e + SnH(CF3) → H + Sn(CF3)+ + 2e (dissociative ionization, gas phase) by ωB97M-V//ωB97X-D3(BJ) (remark: not checked against measurements) → thermochemical reaction threshold ΔE(0 K) 10.28 eV
gas-phase dissociative ionization e⁻ + SeH(NHMe) → SeH + NHMe⁺ (rearranged) + 2 e⁻ by r²SCAN-D4//ωB97X-D3(BJ) (remark: not checked against measurements) → thermochemical reaction threshold ΔE(0 K) 8.21 eV
the gas-phase dissociative electron attachment e⁻ + InH2Et → InH2 + C2H5⁻ by r²SCAN-D4//ωB97X-D3(BJ) (remark: not checked against measurements) → thermochemical reaction threshold ΔE(0 K) 2.64 eV
gas-phase dissociative ionization e⁻ + Ru(CO)3(CNMe) → Ru(CO)3 + CNMe⁺ + 2 e⁻, CNMe: methyl isocyanide by PBE0-D3(BJ)//ωB97X-D3(BJ) (remark: not checked against measurements) → thermochemical reaction threshold ΔE(0 K) 13.27 eV
gas-phase dissociative ionization e⁻ + InMe2(OPh) → InMe2 + OPh⁺ + 2 e⁻ by PBE0-D3(BJ)//ωB97X-D3(BJ) (remark: not checked against measurements) → thermochemical reaction threshold ΔE(0 K) 11.45 eV
the gas-phase ion-pair formation e⁻ + Si(CF3)Cl2 → SiCl2⁺ + CF3⁻ + e⁻ by B2GP-PLYP-D3(BJ)//ωB97X-D3(BJ) (remark: not checked against measurements) → thermochemical reaction threshold ΔE(0 K) 9.53 eV
gas-phase electron-impact dissociative ionization CF3OCF3 + e⁻ → F⁺ + CF3OCF2 + 2e⁻, parent molecule: bis(trifluoromethyl) ether by ωB97M-V//ωB97X-D3(BJ) → thermochemical reaction threshold ΔE(0 K) 22.87 eV
the gas-phase dissociative electron attachment e⁻ + NHBr2 → NBr2 + H⁻ by PBE0-D3(BJ)//ωB97X-D3(BJ) (remark: not checked against measurements) → thermochemical reaction threshold ΔE(0 K) 2.73 eV
gas-phase OH⁺ formation via e⁻ + CH2OH → CH2 + OH⁺ + 2e⁻, parent molecule: hydroxymethyl radical by PBE0-D3(BJ)//ωB97X-D3(BJ) (remark: not checked against measurements) → thermochemical reaction threshold ΔE(0 K) 17.48 eV
gas-phase electron-impact dissociative ionization e + TiCl(NH3) → TiCl⁺ + NH3 + 2e by r²SCAN-D4//ωB97X-D3(BJ) (remark: not checked against measurements; a ground state's spin is unsure) → thermochemical reaction threshold ΔE(0 K) 8.31 eV
gas-phase dissociative ionization e⁻ + Al(EtCp)Me → AlMe + EtCp⁺ + 2 e⁻ by r²SCAN-D4//ωB97X-D3(BJ) (remark: not checked against measurements; a ground state's spin is unsure) → thermochemical reaction threshold ΔE(0 K) 9.91 eV
ion-pair production in the gas phase (e + SeOCl → SeO⁺ + Cl⁻ + e) by PBE0-D3(BJ)//ωB97X-D3(BJ) (remark: not checked against measurements) → thermochemical reaction threshold ΔE(0 K) 9.00 eV
gas-phase dissociative attachment (e + TeO2(OH) → OH + TeO2⁻) by B2GP-PLYP-D3(BJ)//ωB97X-D3(BJ) (remark: not checked against measurements) → thermochemical reaction threshold ΔE(0 K) -0.83 eV
the gas-phase dissociative ionization e⁻ + SeEtCl → SeCl + C2H5⁺ + 2 e⁻ by PBE0-D3(BJ)//ωB97X-D3(BJ) (remark: not checked against measurements) → thermochemical reaction threshold ΔE(0 K) 10.71 eV
the gas-phase dissociative electron attachment e⁻ + SiF4(NMe3) → SiF3(NMe3)⁻ (as loosely held pieces) + F by B2GP-PLYP-D3(BJ)//ωB97X-D3(BJ) (remark: not checked against measurements) → thermochemical reaction threshold ΔE(0 K) 4.91 eV
gas-phase dissociative ionization e⁻ + Ir(EtCp)(CO)2 → Ir(EtCp)(CO)⁺ + CO + 2 e⁻ by r²SCAN-D4//ωB97X-D3(BJ) (remark: not checked against measurements) → thermochemical reaction threshold ΔE(0 K) 9.92 eV
gas-phase electron-impact dissociative ionization PH2(OH) + e⁻ → H⁺ + PH(OH) + 2e⁻ by B2GP-PLYP-D3(BJ)//ωB97X-D3(BJ) (remark: not checked against measurements) → thermochemical reaction threshold ΔE(0 K) 16.73 eV
gas-phase dissociative electron attachment e⁻ + AgCl(CNMe) → Ag(CNMe)⁻ (as loosely held pieces) + Cl, CNMe: methyl isocyanide by PBE0-D3(BJ)//ωB97X-D3(BJ) (remark: not checked against measurements) → thermochemical reaction threshold ΔE(0 K) 3.24 eV
gas-phase dissociative ionization e⁻ + HNMe2 → CH2NHMe⁺ + H + 2 e⁻, parent molecule: dimethylamine by CCSD(T)//ωB97X-D3(BJ) → thermochemical reaction threshold ΔE(0 K) 9.69 eV
the gas-phase dissociative electron attachment e⁻ + TaCl2I → TaCl2 + I⁻ by CCSD(T)//ωB97X-D3(BJ) (remark: not checked against measurements; a ground state's spin is unsure) → thermochemical reaction threshold ΔE(0 K) 0.29 eV
gas-phase dissociative ionization e⁻ + HfF4(thf) → HfF3(thf)⁺ + F + 2 e⁻, thf: tetrahydrofuran by B2GP-PLYP-D3(BJ)//ωB97X-D3(BJ) (remark: not checked against measurements) → thermochemical reaction threshold ΔE(0 K) 12.31 eV
the gas-phase dissociative electron attachment e⁻ + FeMe → Fe + CH3⁻ by B2GP-PLYP-D3(BJ)//ωB97X-D3(BJ) (remark: not checked against measurements; spin-contaminated) → thermochemical reaction threshold ΔE(0 K) 1.50 eV
the gas-phase dissociative ionization e⁻ + SiMe(NMe2)2 → Si(NMe2)2⁺ + CH3 + 2 e⁻ by CCSD(T)//ωB97X-D3(BJ) (remark: not checked against measurements) → thermochemical reaction threshold ΔE(0 K) 9.22 eV
gas-phase electron-impact dissociative ionization SbOBr2 + e⁻ → O⁺ + SbBr2 + 2e⁻ by B2GP-PLYP-D3(BJ)//ωB97X-D3(BJ) (remark: not checked against measurements) → thermochemical reaction threshold ΔE(0 K) 16.44 eV